Computed values

formula, system, theory, shortest Ni–Al interatomic distance [angstrom], shortest Ni–Sc interatomic distance [angstrom], q_Bader(Ni solute) [e], normal expansion relative to the clean grain boundary [angstrom]
Ni_Al at the Σ3 (112)[1-10] STGB in L1₂ Al3Sc, 1.22 solutes per nm² of boundary, r²SCAN, 2.50, 2.75, -1.62, -0.07